La<sub>2</sub>CuGe<sub>3</sub> (space group #187) by r2SCAN meta-GGA -> density 6.75 g/cm³, energy above competing phases 72 meV/atom, cohesive energy 4.65 eV/atom, states at Fermi level 0.37 per eV per atom
WRe (211) surface (space group #129) by r2SCAN meta-GGA -> surface energy 3.60 J/m²
RhIrP (110) surface (space group #216) by r2SCAN meta-GGA -> surface energy 1.95 J/m²
Ba<sub>7</sub>LaSi<sub>16</sub> (space group #164) by r²SCAN+rVV10 -> formation energy -0.47 eV per atom
V<sub>2</sub>MoN<sub>3</sub> (space group #189) by r2SCAN meta-GGA -> formation energy -1.07 eV per atom
ordered HgAs<sub>0.5</sub>P<sub>1.5</sub> (space group #4), temperature: 300 by r²SCAN+rVV10 -> lattice thermal conductivity in its best direction at 300 K by the Boltzmann equation in r2SCAN 1.43 W/(m K), mean lattice thermal conductivity with one isotope of each element at 300 K by the Boltzmann equation in r2SCAN 1.16 W/(m K), share of the heat-carrying phonons' scattering that is by four-phonon collisions at 300 K by the Boltzmann equation in r2SCAN 17.0 %, free path beyond which half of the heat is carried at 300 K by the Boltzmann equation in r2SCAN 69.8 nm, lattice thermal conductivity along a at 300 K by the Boltzmann equation in r2SCAN 0.90 W/(m K), lattice thermal conductivity along b at 300 K by the Boltzmann equation in r2SCAN 1.43 W/(m K)
Ti<sub>6</sub>W<sub>3</sub>Hg (space group #160) by r²SCAN+rVV10 -> shear modulus 55 GPa, Young's modulus 150 GPa
LaMg<sub>3</sub>Sb<sub>5</sub>Se<sub>6</sub>S<sub>6</sub> (space group #8) by r2SCAN meta-GGA -> formation energy -0.91 eV per atom